Calculated properties

Within DFT-LDA, K3NaH2O2Cl2 [Pm] (remark: doubtful: it includes the strain energy of another functional's geometry) is found to have an energy of mixing from K2HOCl and Na2HOCl in the P21/m structure of 11.84 meV/atom.